| Compound | System | Theory | Remark | Result |
|---|---|---|---|---|
| isolated system of one neutral molybdenum atom and one neutral cesium atom | lowest state found, φ defined by V(r) = (Z_1Z_2e²/4πε_0r)φ(r) | scalar-relativistic r2SCAN | not checked against measurements | V(r)/[Z₁Z₂e²/(4πε₀r)] at a separation of 1.4 Å 0.00238; V(r)/[Z₁Z₂e²/(4πε₀r)] at a separation of 1.5 Å 0.00172; V(r)/[Z₁Z₂e²/(4πε₀r)] at a separation of 1.6 Å 0.00124; V(r)/[Z₁Z₂e²/(4πε₀r)] at a separation of 1.8 Å 0.000634; V(r)/[Z₁Z₂e²/(4πε₀r)] at a separation of 2 Å 0.000329; V(r)/[Z₁Z₂e²/(4πε₀r)] at a separation of 2.2 Å 0.000169 |
| diamond cubic Si | Mnᵢ center, charge 0, spin 3/2, about C3v symmetry, nucleus: Si with 4 Si at 2.34 to 2.40 Å and 1 Mn at 2.78 Å, 2.78 Å from the atom with the most spin, mean of 3 alike | HSE | the isotropic part lacks core polarization | ²⁹Si isotropic hyperfine coupling constant -4.07 MHz; silicon-29 dipolar hyperfine coupling constant (A∥ − A_iso)/2 0.77 MHz |